DFT results

Within HISS, MnPbSeTe in P4mm (remark: not the ground state) is found to have a net spin moment of 1.25 μ_B/atom. Within LDA, Mg2CdSc6Hg3 in Cmmm, no. 65 is found to have a near-Fermi-level density of states (DOS, window half-width ≈ 0.4 eV) of 1.027 states/eV per atom.